Simulation summary

Crystal, System, Functional, Remark, ¹⁷O C_Q [MHz], EFG asymmetry parameter η
amorphous InGaZnO4 of low density (4.75 g/cm³), "O atom (bonded to 1 In, 1 Ga and 1 Zn; 2.89 Å from the defect) at an O vacancy holding one H (charge -1; as H on metal; the missing O was bonded to 2 In and 1 Ga; nearest metals Ga at 1.8 Å, In at 2.2 Å, Zn at 2.7 Å, Ga at 3.0 Å and In at 3.2 Å)", r²SCAN, "such values missed their lab check; a learned potential made the glass; it may ionize in a larger cell; metals trap two of the electrons, and in HSE06 such forms are almost never as stable as charge +1", -3.34, 0.81